DFT results

| formula | space group | case | method | density of states within about 0.4 eV of the Fermi level [states/eV per atom] |
|---|---|---|---|---|
| W6Ta5Hf | C2/m | - | HSE12s | 0.772 |
| PtMo3Se2S2Te4 | Cm | - | revTPSS | 0.367 |
| Ti4BTe2 | I4/m | B_i^{0} center, 28-atom cell | DFT-LDA | 0.749 |
| Al2CuCo | Fm-3m | - | HSE06 hybrid DFT | 0.392 |